Calculated properties

Ru3Te8 (R-3), I substituting for Te (3-fold site), 1 in 24 by DFT (PBEsol) → calculated E$_{LUMO}$ − E$_{HOMO}$ 0.000 eV
Sn$_{6}$Ge$_{7}$Si$_{3}$ (Pm, No. 6), point defect Ge$_{\mathrm{Sn}}^{0}$ (site 3 of 6), 32-atom cell by SCAN → calculated E$_{LUMO}$ − E$_{HOMO}$ 0.000 eV
AuCaAs (P31m, No. 157), point defect V$_{\mathrm{Ca}}^{0}$, 27-atom cell by r2SCAN meta-GGA → calculated E$_{LUMO}$ − E$_{HOMO}$ 0.000 eV
C-type yttria, point defect Pd$_{\mathrm{Y}}$ (site 1 of 2), 1 in 16 by DSH → calculated E$_{LUMO}$ − E$_{HOMO}$ 4.259 eV, net spin magnetization integrated over the cell 1 Bohr magnetons, largest on-site spin moment 0.671 Bohr magnetons